Simulation summary

| formula | space group | case | theory | remark | result |
|---|---|---|---|---|---|
| Hf3In4 | P4/mbm | - | DFT (PBEsol) | - | density of states within about 0.4 eV of the Fermi level 0.680 states/eV per atom |
| Sc2Pd4ZnIn | R-3m | Hf atom occupying a Sc lattice site (HfSc), 1/8 substitution | HSE12s | - | density of states within about 0.4 eV of the Fermi level 0.415 states/eV per atom |
| MnPd3Al4 | P4/mmm | Fe atom occupying a Mn lattice site (FeMn), 1/4 substitution | DFT (r2SCAN) | - | density of states within about 0.4 eV of the Fermi level 0.359 states/eV per atom; spin polarisation near the Fermi level -11.02 %; net spin moment of the cell 11.49 μB; largest spin moment on one atom 3.337 μB |
| RbKCd2As2 | P-3m1 | (11-20) surface, 6.8 Å film | DFT (PBEsol) | - | electron affinity 3.5 eV |
| Ti3Co2Au3 | P-62m | Cd atom occupying an Au lattice site (CdAu), 1/9 substitution | BEEF-vdW | - | density of states within about 0.4 eV of the Fermi level 0.767 states/eV per atom |
| Fe2Al3 | I4/mmm | neutral Al-on-Fe antisite (AlFe), 25 atoms/cell | TPSS | - | density of states within about 0.4 eV of the Fermi level 0.515 states/eV per atom; net spin moment of the cell 0.009 μB; largest spin moment on one atom 0.003 μB |
| Nb5WC2N4 | P3m1 | neutral C vacancy (next to 6 Nb), 48-atom cell, from the pure elements | r2SCAN+D3(BJ)-ATM | - | defect formation energy 2.2 eV |
| Y3AlC | Pm-3m | Zn atom occupying an Al lattice site (ZnAl), 1/8 substitution | PET-OMat-S (machine-learned potential) | - | substitution energy 0.8 eV |
| Ba3P2S8 | P-3m1 | - | DFT (PBEsol) | - | median energy of the optical transitions 5.982 eV |
| Sr8BiSb5 | I-4 | neutral Sr vacancy defect (VSr) (site 2 of 2), 28 atoms/cell | DFT (r2SCAN) | - | density of states within about 0.4 eV of the Fermi level 0.784 states/eV per atom |
| At2Br | C2 | two-dimensional (2D) nanosheet, 1-layer | HSE06+D3(BJ) | - | mean electron mass 5.61 electron masses |
| rhombohedral perovskite LaCuO3 | - | Sc atom occupying a La lattice site (ScLa), 1/8 substitution | DFT (r2SCAN) | - | lattice constant a 5.462 Å; lattice constant c 13.21 Å; change in volume per atom -0.628 % |
| InAl2P2Sb | Cm | Se atom occupying a P lattice site (SeP) (next to 3 Al and 1 In), 1/12 substitution | DFT (PBEsol) | doubtful | substitution energy 0.4 eV |
| ordered Zr0.25Ti0.75Se2 | - | two-dimensional (2D) nanosheet | DFT (PBEsol) | - | work function 5.4 eV |
| A15 V3Ir | Pm-3n | As substituting for Ir, 1 in 8 | SevenNet-0 (machine-learned potential) | - | substitution energy 0.5 eV |
| PbRuO3 | P21/m | - | DFT (PBEsol) | - | calculated band gap 0.5 eV |